C15 Fe2Y(110) slab, a half-occupied layer of Fe termination above YFe
functional: r2SCAN
γ_surf: 1.55 J m-2

C15 Mg2Th(100) slab, a half-occupied layer of Mg termination above Th
functional: r2SCAN
γ_surf: 1.11 J m-2

Ni5Ge3(101) slab (space group C2/c, #15), NiGe termination above Ni3Ge
functional: r2SCAN
γ_surf: 1.46 J m-2

Sn2Zn2ScY(10-10) slab (space group P63/mmc, #194), 0.5 Sc (out of YSc) termination above Zn (out of ZnSn), Sn (out of ZnSn), YSc0.5 (out of YSc) and ZnSn
functional: r2SCAN
γ_surf: 1.34 J m-2

La6P5F(10-1) slab (space group C2/m, #12), La6P5F termination above La6P5F
functional: r²SCAN+rVV10
γ_surf: 0.82 J m-2

Ni4B3 (space group C2/c), (110) surface, ending in Ni over NiB
functional: r2SCAN
γ_surf: 2.21 J m-2

AgCu4Tb(110) slab (space group F-43m, #216), a half-occupied layer of Cu termination above TbCu2Ag
functional: r2SCAN
γ_surf: 1.64 J m-2

AgMo3O14P2(10-1) slab (space group P21/m, #11), Ag (out of AgMo) termination above 2 O, Mo, O, O, O, O, Mo (out of AgMo) and P
functional: r²SCAN+U
γ_surf: 0.42 J m-2

BiCuBa(10-10) slab (space group P63/mmc, #194), Cu (out of CuBi) termination above Bi (out of CuBi) and 2 Ba
functional: r²SCAN+rVV10
γ_surf: 0.74 J m-2

CuPt-ordered GaAs0.5P0.5(11-20) slab, Ga2AsP termination above Ga2AsP
functional: r2SCAN
γ_surf: 0.79 J m-2

BaIn2Te2S2 (space group Cccm), (010) surface, ending in half a plane of Ba over S
functional: r²SCAN+rVV10
γ_surf: 0.49 J m-2

AlHf2Si2(011) slab (space group Immm, #71), a half-occupied layer of Al termination above HfSi
functional: r2SCAN
γ_surf: 1.52 J m-2

InLa3O6(100) slab (space group Cmc21, #36), a half-occupied layer of O termination above La, a half-occupied layer of O and LaInO2
functional: r2SCAN
γ_surf: 1.04 J m-2

A15 SnMo3(111) slab, a half-occupied layer of Sn termination above 3 Mo
functional: r2SCAN
γ_surf: 2.60 J m-2

monoclinic NbTe2(20-1) slab (space group C2/m, #12), Te termination above Te and Te
functional: r²SCAN+rVV10
γ_surf: 0.23 J m-2

Pd3As (space group I-4), (110) surface, ending in 2 Pd over PdAs
functional: r2SCAN
γ_surf: 0.96 J m-2